Q: What does optPBE-vdW give for a Nb atom occupying a Ta lattice site in CuSe4Ta4Te4 (No. 119) (1/8 substitution)?
A: The substitutional energy is -0.28 eV.

Task: estimate the r2SCAN+SOC result for a Bi atom occupying a Sn lattice site in Pd9PtSn2 (No. 123) (1/4 substitution) (remark: doubtful: it includes the strain energy of another functional's geometry).
Answer: substitutional energy 1.29 eV

Task: estimate the PET-OMAD-S+D3(BJ) (machine-learned potential) result for an Al atom occupying a Ga lattice site (site 4 of 4) in Ga4HgSb4Se (No. 160) (1/16 substitution).
Answer: substitutional energy 0.10 eV

Q: What does hybrid DFT (HSE06) give for a Sn atom occupying a Ga lattice site (next to 6 Mg and 3 Sc) in GaMgSc (No. 157) (1/9 substitution)?
A: The substitutional energy is 0.35 eV.